First-principles data

Formula	Space group	Functional	Remark	Enthalpy of mixing ΔH_mix from the Fm-3m end members ZnO and CuO [meV per atom]
Zn3CuO4	Pm-3m	PBEsol	doubtful: the cell and its end members may not have kept one structure	1.537